DFT results

Within r2SCAN+rVV10, Mn₂SbF (space group P4/mmm) is found to have a volume per atom of 18.2 Å^3/atom.